{"formula": "pre-reaction complex of the gas-phase ligand exchange MoHCl₄ + BH₃ → MoH₂Cl₃ + BH₂Cl", "case": "2S+1 = 2", "xc": "ωB97X-V", "r_Mo–Cl (bond cleaved in the reaction) [Å]": 2.26, "Mayer bond order of the Mo–Cl bond broken in the reaction": 1.18, "r_B–H (bond cleaved in the reaction) [Å]": 1.27, "Mayer bond order of the B–H bond broken in the reaction": 0.60, "r_Mo–H (bond formed during the reaction) [Å]": 1.92, "Mayer bond order of the Mo–H bond formed in the reaction": 0.33}
{"formula": "gas-phase insertion MoCp2Cl2 + SiH2 → Mo(SiH2Cl)Cp2Cl", "xc": "ωB97X-D3(BJ)", "distance in the product between the formerly bonded Mo and Cl atoms [Å]": 3.76, "residual Mo···Cl Mayer bond order in the product after cleavage of that bond": 0.04, "distance between the newly bonded Mo and Si atoms in the product [Å]": 2.48, "product Mayer bond order for the newly created Mo–Si bond": 0.80, "distance between the newly bonded Si and Cl atoms in the product [Å]": 2.12, "product Mayer bond order for the newly created Si–Cl bond": 0.98}
{"formula": "saddle point for the gas-phase MoO(OH)₂Cl₂ + H₂O → MoO(OH)₃Cl + HCl protonolysis reaction", "case": "on the singlet surface", "xc": "ωB97X-D3(BJ)", "r_Mo–Cl (breaking bond) [Å]": 3.05, "Mayer bond order for the Mo-Cl bond being cleaved": 0.31, "r_H–O (breaking bond) [Å]": 1.37, "Mayer bond order for the H-O bond being cleaved": 0.28, "bond-forming Mo···O distance [Å]": 2.02, "Mayer bond index for the forming Mo-O bond": 0.73}
{"formula": "product adduct in the gas-phase ligand-exchange reaction of MoOCl₃ with Zn(C₂H₅)₂ to give MoO(C₂H₅)Cl₂ and Zn(C₂H₅)Cl", "case": "2S+1 = 2", "xc": "ωB97X-D3(BJ)", "r_Mo–Cl (bond cleaved in the reaction) [Å]": 2.48, "Mayer bond order of the Mo–Cl bond broken in the reaction": 0.58, "r_Zn–C (bond cleaved in the reaction) [Å]": 4.90, "Mayer bond order of the Zn–C bond broken in the reaction": 0.00, "r_Mo–C (bond formed during the reaction) [Å]": 2.11, "Mayer bond order of the Mo–C bond formed in the reaction": 1.04}